beta-GeS2 in P21/c, Ga on Ge's site, site 4e at 0.17 0.69 0.78 | r2SCAN+rVV10 with HSE06 band edges | number of unpaired electrons in the +1 charge state 0.00 | number of unpaired electrons in the 0 charge state 1 | number of unpaired electrons in the -1 charge state 0.00
Janus SnSeS in P3m1, interstitial H | r2SCAN+rVV10 with HSE06 band edges (remark: further charges may be stable) | number of unpaired electrons in the +1 charge state 0.00 | number of unpaired electrons in the 0 charge state 1
WSeS in P-6m2, S vacancy | r2SCAN+rVV10 with HSE06 band edges | number of unpaired electrons in the 0 charge state 0.00 | number of unpaired electrons in the -1 charge state 1
Cu2HgSiTe3S in Cm, Si vacancy | r2SCAN+rVV10 with HSE06 band edges | number of unpaired electrons in the +2 charge state 0.00 | number of unpaired electrons in the 0 charge state 0.00 | number of unpaired electrons in the -2 charge state 0.00 | number of unpaired electrons in the -3 charge state 1
InP3Rb6S14 in C2/c, chlorine-on-sulfur substitution, site 8f at 0.07 0.05 0.35 | r2SCAN+rVV10 with HSE06 band edges | number of unpaired electrons in the +1 charge state 0.00 | number of unpaired electrons in the 0 charge state 1 | number of unpaired electrons in the -1 charge state 0.00
alpha-Mg2O7V2 in P21/c, magnesium-on-vanadium antisite, site 4e at 0.36 0.74 0.03 | r2SCAN with HSE06 band edges (remark: further charges may be stable) | number of unpaired electrons in the +2 charge state 1 | number of unpaired electrons in the +1 charge state 0.00 | number of unpaired electrons in the 0 charge state 1 | number of unpaired electrons in the -2 charge state 1 | number of unpaired electrons in the -3 charge state 0.00
AlCdCuTe3 in Cm, vanadium-on-copper substitution | r2SCAN+rVV10 with HSE06 band edges | number of unpaired electrons in the +1 charge state 3 | number of unpaired electrons in the 0 charge state 4
Mg2CdSe3 in Cc, Cd on Se's site, site 4a at 0.37 0.09 0.12 | r2SCAN+rVV10 with HSE06 band edges | number of unpaired electrons in the +3 charge state 1 | number of unpaired electrons in the +2 charge state 0.00 | number of unpaired electrons in the +1 charge state 1 | number of unpaired electrons in the 0 charge state 0.00